Formula, Space group, Theory, Lowest ω_opt(Γ) (< 0 if imaginary) [cm⁻¹]
IrNiSi2, Pmn21, GGA-PBE, 97.04
Sc4AlN5, C2/m, GGA-PBE, 190.1
magnesium cadmium sulfide (Mg4CdS5), I-4m2, GGA-PBEsol, 52.51
indium gallium selenide (In5GaSe6), Cm, PET-OMAD-S+D3(BJ) (machine-learned potential), 34.50
WIrO4, Cmmm, GGA-PBEsol, 113.9
calcium cadmium fluoride (CaCdF4), Pmmn, PET-MAD-S 1.6 (machine-learned potential), 94.77
yttrium scandium nitride (YSc2N3), Immm, PET-MAD-S 1.6 (machine-learned potential), 183.2
ScVGe4, F222, MACE-MPA-0 (machine-learned potential), 73.15
Zr2BC, R-3m, AM05, 198.9
PdAgCuIn intermetallic, P3m1, GGA-PBE, 62.77
Ag2NiSn intermetallic, Pmn21, PET-OMat-S (machine-learned potential), 56.64
CoPtSi4, R-3m, SevenNet-l3i5 (machine-learned potential), 73.72
ScSbSe2Te, R3m, MACE-MPA-0+D3(BJ) (machine-learned potential), 58.56
hafnium zirconium nitride (HfZrN2), C2/m, GGA-PBE, 133.4
Cd2HgSeTe2, P3m1, Stillinger-Weber (force field), 40.87
AuCu3Sn4, C2/m, PET-OMat-S (machine-learned potential), 51.22
mercury titanium nitride (HgTiN2), P3m1, GGA-PBE, 58.69
CdZn4S4Se, R3m, Stillinger-Weber (force field), 49.28
AuCu2Sn intermetallic, Ama2, PET-OMAD-S (machine-learned potential), 49.82
ZnSnO3, C2/m, GGA-PBEsol, 72.08
cadmium zinc chloride (Cd3ZnCl8), C2/m, MACE-MPA-0+D3(BJ) (machine-learned potential), 36.01
Fe4Ni intermetallic, Fmmm, EAM (force field), 27.90
nickel chromium telluride (NiCr2Te4), C2/m, MACE-MPA-0 (machine-learned potential), 63.42
CoNiB2, P21/m, PET-OMat-S (machine-learned potential), 179.7